First-principles data

lanthanum strontium aluminate [I4mm], Br replacing O (BrO) (site 2 of 3), substituted fraction x = 1/20
functional: PW91
remark: doubtful: it includes the strain energy of another functional's geometry
substitution energy E_sub: 5.3 eV

Al5P2As3 [R3m], Pb replacing Al (PbAl) (site 3 of 5), substituted fraction x = 1/15
functional: SevenNet-l3i5+D3(BJ) (machine-learned potential)
substitution energy E_sub: 1.8 eV

cadmium indium oxide [I41/amd], N replacing O (NO), substituted fraction x = 1/16
functional: SevenNet-0 (machine-learned potential)
substitution energy E_sub: 4.5 eV

Cd2MgZnTe4 [I-4], Al replacing Cd (AlCd) (site 2 of 2), substituted fraction x = 1/8
functional: MACE-MPA-0+D3(BJ) (machine-learned potential)
substitution energy E_sub: 0.5 eV

TiVTe4, Bi replacing Te (Bi_Te) (next to 1 Ti and 2 V) in a sheet, substituted fraction x = 1/24
functional: DFT (PBEsol)
remark: doubtful
substitution energy E_sub: 1.0 eV

scandium orthoaluminate [R3c], Ga replacing Al (GaAl), substituted fraction x = 1/8
functional: DFT (PBEsol)
substitution energy E_sub: 3.1 eV

4H-stannic sulfide [P63mc], Se replacing S (SeS) (site 1 of 2), substituted fraction x = 1/16
functional: SevenNet-0+D3(BJ) (machine-learned potential)
substitution energy E_sub: 0.2 eV

GaAl2N3 [P63mc], Zn replacing Ga (ZnGa), substituted fraction x = 1/8
functional: DFT (PBE)
substitution energy E_sub: 2.4 eV